Formula; Space group; Case; Method; Remark; Result
Sr4Mg3Ag; #123; -; DFT (r2SCAN); -; volume 34.8 Å³ per atom
tungstyl chloride (WO2Cl2); -; sulfur incorporated on the chlorine sublattice in a sheet, 12.5% S doping; DFT-PBEsol; doubtful; electron affinity 6.65 eV
LaYAuSi3; #69; calcium incorporated on the lanthanum sublattice, 1/4 substitution; DFT-PBEsol; -; D(E) averaged from about 0.4 eV below to about 0.4 eV above EF 0.354 states/eV per atom
ordered Mg0.25Zn0.75Se; #215; neutral selenium vacancy defect, simulation box of 32 atoms; r2SCAN+rVV10; -; "calculated largest energy gap near the Fermi level 2.348 eV; calculated HOMO-LUMO energy gap ΔEHL 2.348 eV"